Calculated properties

crystal  symmetry  method  remark  maximum zone-center phonon frequency (no LO-TO splitting) [cm-1]
rhombohedral Sc4RhPd2Ga  R-3m, No. 166  MACE-MPA-0 (machine-learned potential)  without LO-TO splitting  214
monoclinic Pd4AuSn  C2/m, No. 12  PET-OMAD-S (machine-learned potential)  without LO-TO splitting  200
tetragonal Y3Au2Zn  P4/mmm, No. 123  PBEsol  without LO-TO splitting  166
tetragonal Co2NiAg  P4mm, No. 99  MACE-MPA-0 (machine-learned potential)  without LO-TO splitting  226